m-hafnium(IV) oxide, pair made of carbon on the oxygen site and niobium on the hafnium site, charge +2, spin 1/2, on the O site with 3 Hf at a mean 2.08 Å, about C1 symmetry, nucleus: Hf with 7 O at 2.02 to 2.24 Å, 3.1 Å from the atom with the most spin by r2SCAN on HSE06 geometries => Voronoi atomic spin population ρ 0.011 electrons
β-carborundum, nickel on the silicon site, 3C polytype, charge 0, spin 1, about Cs symmetry, nucleus: Si with 4 C at 1.88 to 1.90 Å, 3.1 Å from the atom with the most spin, mean of 2 alike by r2SCAN on HSE06 geometries => Voronoi atomic spin population ρ 0.010 electrons
diamond cubic elemental silicon, interstitial copper, charge 0, spin 1/2, about Td symmetry, nucleus: Si with 4 Si at 2.35 to 2.36 Å, 4.78 Å from the atom with the most spin, mean of 4 alike by r2SCAN on HSE06 geometries (remark: probably depends on the cell's size) => Voronoi atomic spin population ρ 0.029 electrons